Computed values

| Formula | Symmetry | Case | Method | Result |
|---|---|---|---|---|
| Ag2ZnGeTe4 | I-4 | temperature: 900, bands: hse06, carriers: holes, doping: 19 | AMSET without the carriers' screening of phonons (r2SCAN's bands fitted to HSE06's, with spin-orbit coupling) | polar optical phonon scattering rate of holes in the pure crystal at 900 K 54.9 per ps; S (AMSET, p = 10¹⁹ cm⁻³, T = 900 K) 392 μV/K |
| BiGeTe$_3$ | R-3, rhombohedral | temperature: 900, carriers: holes, doping: 19 | r²SCAN | polar optical phonon scattering rate of holes in the pure crystal at 900 K 160.1 per ps; deformation potential constant for holes 3.0 eV; clamped-ion permittivity ε$_∞$ used for AMSET transport calculations 14.9 |